DFT results

γ-CaCl2·4H2O; r²SCAN+rVV10; effective mass of holes in the b direction: 1.9 m₀; effective mass of holes in the [101] direction: 12 m₀; effective mass of holes at 21° to the a-axis: 28 m₀
Ga1 Pt4 Sr2 Zn3 in P-4m2; r2SCAN meta-GGA; plasma frequency: 4.22 eV; rms electron group velocity at EF: 5.78 ×10⁵ m/s; ρ0λ product: 17.9 ×10⁻¹⁶ Ω m²; lowest plasma frequency ωp: 3.20 eV; ωp,max: 4.65 eV; ρλ product along the best axis: 15.0 ×10⁻¹⁶ Ω m²